DFT results

non-crystalline InGaZnO4 formed by cooling at 270 kelvin per picosecond, O atom (bonded to 2 In and 1 Ga; to 2 In, 1 Ga and 1 Zn without the defect; 3.33 Å from the defect) at an O vacancy (charge +2; the missing O was bonded to 2 In, 1 Ga and 1 Zn; nearest metals In at 2.3 Å, Zn at 2.5 Å, In at 3.0 Å, Ga at 3.3 Å and Ga at 3.4 Å) | DFT-r2SCAN (remark: not checked against measurements; a learned potential made the glass; includes a lasting rearrangement of the glass; without the cell's charged background, about 0.2 eV higher per unit of positive charge; with the core hole its sign may differ) | initial-state O 1s binding-energy shift (relative to its element's mean in the defect-free film) 0.99 eV | initial-state O 1s binding-energy shift (relative to the same atom without the defect) 0.35 eV